DFT results

PbGeAs2 (I-42d, tetragonal); r2SCAN meta-GGA; E_f 0.05 eV atom⁻¹
Y2Ru3Cu (R-3m, rhombohedral); BEEF-vdW; E_f -0.29 eV atom⁻¹
P2S7 (P-1, triclinic); DFT-LDA (remark: doubtful: it includes the strain energy of another functional's geometry); E_f -0.33 eV atom⁻¹
KAlSeS (P1, triclinic); TM (remark: doubtful: it includes the strain energy of another functional's geometry); E_f -1.23 eV atom⁻¹